Calculated properties

Calculations on a (110)-oriented surface of Cr-Co-Al compound CrCo₅Al₄ (P4/mmm) (8.0 Å thick) with r2SCAN (remark: doubtful) yield an E_vac − EF of 4.90 eV.
Calculations on germanium replacing carbon in CsPbCO₃F (P-6m2) (1/6 substitution) with r2SCAN (remark: doubtful: the cell's symmetry or starting geometry may have kept it from a lower structure) yield a substitution energy E_sub of 1.89 eV.
With SG4, we obtain for a (010)-oriented surface of MgY₃Ir₂RhZn₂ (Amm2) (18.5 Å thick) (remark: doubtful: it includes the strain energy of another functional's geometry) a γ_surf of 1.62 J/m2.
With HSE06, we obtain for a (100)-oriented surface of Pd-Cu-Al compound Pd₂CuAl (I4/mmm) (10.0 Å thick) (remark: doubtful: it includes the strain energy of another functional's geometry) a γ_surf of 1.57 J/m2.
Calculations on Pt substituting for Pd (next to 10 Pd and 2 Te) in Pd7Te (Fm-3m) (14.3% Pt) with PBEsol+DMFT yield a largest screened d-shell local moment in the paramagnetic phase of 0.060 μB and a largest instantaneous d-electron local moment of 0.681 μB.
Calculations on Hf2Ru6C (Fm-3m) with vdW-DF-cx (remark: doubtful: it includes the strain energy of another functional's geometry) yield an E_f of -0.35 eV atom⁻¹.
With r2SCAN, we obtain for a neutral barium self-interstitial in barium aluminum germanide BaAlGe (P6₃/mmc) (48 atoms/cell) a max. displacement of host atoms of 0.568 Å.
With r2SCAN, we obtain for iron replacing ruthenium in Ti-Ru-Co-Cu compound Ti₆RuCo₃Cu₂ (P4mm) (1/4 substitution) (remark: doubtful) a substitution energy E_sub of 1.22 eV.